Simulation summary

hexagonal Bi$_{2}$GaInS$_{6}$ (P-6m2, #187), uniaxial strain ε = -3% along [0001] / SevenNet-0 (machine-learned potential) / E(ε) − E(0): 3.437 meV/atom / applied uniaxial stress (σ > 0 for tension): -1.382 GPa
rhombohedral InAlO$_{3}$ (R3c, #161), (0001)-plane biaxial strain: +2% / PBE / E(ε) − E(0): 10.71 meV/atom / half-trace of the in-plane stress tensor (compression negative): 8.216 GPa
orthorhombic In$_{2}$GaSb$_{2}$Bi (Imm2, #44), uniaxial strain ε = -3% along [001] / LDA (remark: doubtful) / E(ε) − E(0): 3.389 meV/atom
monoclinic Hg$_{6}$S$_{2}$SeTe$_{3}$ (Cm, #8), (001)-plane biaxial strain: +2% / Stillinger-Weber (force field) / E(ε) − E(0): 4.805 meV/atom / half-trace of the in-plane stress tensor (compression negative): 1.290 GPa
monoclinic YIn$_{2}$N$_{3}$ (C2/c, #15), (001)-plane biaxial strain: -1.5% / PET-MAD-S 1.6 (machine-learned potential) / E(ε) − E(0): 6.631 meV/atom / half-trace of the in-plane stress tensor (compression negative): -5.538 GPa
arsenopyrite (iron sulfarsenide), (100)-plane biaxial strain: -2% / PET-OMat-S (machine-learned potential) / E(ε) − E(0): 14.82 meV/atom / half-trace of the in-plane stress tensor (compression negative): -8.494 GPa
monoclinic Cr$_{3}$MnSe$_{4}$ (P2/m, #10), ε = +3.6% along [100], all other strain components zero / PET-OMat-S (machine-learned potential) / E(ε) − E(0): 6.030 meV/atom / applied uniaxial stress (σ > 0 for tension): 2.984 GPa
tetragonal Ba$_{2}$HfZrO$_{6}$ (P4/mmm, #123), ε = +2.25% along [001], all other strain components zero / PET-MAD-S 1.6+D3(BJ) (machine-learned potential) / E(ε) − E(0): 7.022 meV/atom / applied uniaxial stress (σ > 0 for tension): 6.559 GPa
GaTe, sheet, -1% biaxial strain in its plane / SevenNet-0+D3(BJ) (machine-learned potential) / E(ε) − E(0): 1.535 meV/atom / mean in-plane 2D stress (positive = tensile): -0.687 N/m
trigonal HgZnS$_{2}$ (P3m1, #156), [1-100]–[11-20] shear strain: +6.75% / PBEsol / E(ε) − E(0): 6.388 meV/atom / shearing stress (τ): 1.356 GPa
ordered Sn$_{0.5}$Ge$_{0.5}$Se$_{0.25}$S$_{0.25}$Te$_{0.5}$ (Pm), +3% (001) biaxial strain, out-of-plane dimension fixed / r2SCAN+rVV10 (remark: doubtful) / E(ε) − E(0): 10.83 meV/atom
Sc2Cd3SnO8 (Cm), +3% uniaxial strain along [001], other dimensions held / SevenNet-0+D3(BJ) (machine-learned potential) / E(ε) − E(0): 6.733 meV/atom / applied uniaxial stress (σ > 0 for tension): 5.032 GPa
ferroelectric LiNbO3 (R3c), +0.8% biaxial strain in the (10-10) plane / PET-OMAD-S (machine-learned potential) / E(ε) − E(0): 1.004 meV/atom / half-trace of the in-plane stress tensor (compression negative): 1.877 GPa
orthorhombic Co$_{2}$PtAl (Pmmm, #47), +1.6% biaxial strain parallel to (100), zero out-of-plane strain / MACE-MPA-0 (machine-learned potential) / E(ε) − E(0): 9.584 meV/atom / half-trace of the in-plane stress tensor (compression negative): 7.176 GPa
vanadium aluminium carbide MAX phase (P6$_{3}$/mmc, #194), uniaxial strain ε = +1% along [0001] / PET-OMat-S (machine-learned potential) / E(ε) − E(0): 0.963 meV/atom / applied uniaxial stress (σ > 0 for tension): 2.529 GPa
Co5Ag6Cu (P3m1), -3.6% biaxial strain in the (10-10) plane / PBE (remark: doubtful) / E(ε) − E(0): 26.83 meV/atom
hexagonal MnFeGe$_{2}$ (P6/mmm, #191), +1% biaxial strain parallel to (0001), zero out-of-plane strain / PET-OMat-S (machine-learned potential) / E(ε) − E(0): 3.083 meV/atom / half-trace of the in-plane stress tensor (compression negative): 3.293 GPa
monoclinic YSc$_{6}$AlN$_{8}$ (C2/m, #12), uniaxial strain ε = +0.8% along [001] / PBE / E(ε) − E(0): 0.649 meV/atom / applied uniaxial stress (σ > 0 for tension): 2.348 GPa
monoclinic TiNb$_{2}$TaC$_{4}$ (P2/m, #10), uniaxial strain ε = +3.6% along [010] / PET-MAD-S 1.6 (machine-learned potential) / E(ε) − E(0): 15.05 meV/atom / applied uniaxial stress (σ > 0 for tension): 12.57 GPa
trigonal WMoSi$_{2}$C$_{4}$ (P3m1, #156), (0001)-plane biaxial strain: -0.5% / PET-OMAD-S (machine-learned potential) / E(ε) − E(0): 0.719 meV/atom / half-trace of the in-plane stress tensor (compression negative): -1.986 GPa
Na3Cl2Br (P-6m2), -3% biaxial strain in the (0001) plane / PBEsol / E(ε) − E(0): 7.263 meV/atom / half-trace of the in-plane stress tensor (compression negative): -1.725 GPa
cubic InGa$_{3}$Sb$_{4}$ (P-43m, #215), (111)-plane biaxial strain: -2.25% / B3LYP (remark: doubtful: it includes the strain energy of another functional's geometry) / E(ε) − E(0): 18.79 meV/atom
TaNbCN (Cm), -3.6% uniaxial strain along [010], other dimensions held / MACE-MPA-0 (machine-learned potential) / E(ε) − E(0): 28.02 meV/atom / applied uniaxial stress (σ > 0 for tension): -23.38 GPa
orthorhombic Sn$_{2}$PbSi (Pmm2, #25), (001)-plane biaxial strain: +1.5% / LAK / E(ε) − E(0): 3.193 meV/atom / half-trace of the in-plane stress tensor (compression negative): 0.965 GPa
orthorhombic TaNbRu$_{5}$Pt (Pmm2, #25), -3% biaxial strain parallel to (001), zero out-of-plane strain / MACE-MPA-0 (machine-learned potential) / E(ε) − E(0): 57.58 meV/atom / half-trace of the in-plane stress tensor (compression negative): -22.07 GPa
Zn2TeSe (P-4m2), -1% biaxial strain in the (100) plane / Stillinger-Weber (force field) / E(ε) − E(0): 2.111 meV/atom / half-trace of the in-plane stress tensor (compression negative): -1.321 GPa
orthorhombic RuCu$_{3}$Al$_{8}$ (C222, #21), +2% biaxial strain parallel to (010), zero out-of-plane strain / LDA (remark: doubtful) / E(ε) − E(0): 8.938 meV/atom
monoclinic Co$_{2}$NiSn$_{2}$S$_{2}$ (C2/m, #12), (001)-plane biaxial strain: -2.25% / MACE-MPA-0 (machine-learned potential) / E(ε) − E(0): 9.974 meV/atom / half-trace of the in-plane stress tensor (compression negative): -4.708 GPa
orthorhombic GeSiO$_{4}$ (Cmmm, #65), uniaxial strain ε = +2% along [001] / PET-OMat-S (machine-learned potential) / E(ε) − E(0): 4.930 meV/atom / applied uniaxial stress (σ > 0 for tension): 8.697 GPa
monoclinic AgP$_{2}$ (silver diphosphide) (P2$_{1}$/c, #14), [001]–[010] shear strain: +4.5% / PBE / E(ε) − E(0): 5.803 meV/atom / shearing stress (τ): 2.118 GPa
Sb$_{2}$Se$_{2}$Te, 2D slab, ε$_{yy}$ = +2.25%, other strain components zero, y in-plane and ⊥ shortest lattice vector / PET-MAD-S 1.6 (machine-learned potential) / E(ε) − E(0): 2.823 meV/atom / 2D uniaxial stress σ (positive in tension): 1.318 N/m
tetragonal K$_{2}$PtBr$_{4}$ (potassium tetrabromoplatinate) (P4/mmm, #123), +2.4% biaxial strain parallel to (001), zero out-of-plane strain / PET-OMat-S (machine-learned potential) / E(ε) − E(0): 3.157 meV/atom / half-trace of the in-plane stress tensor (compression negative): 0.543 GPa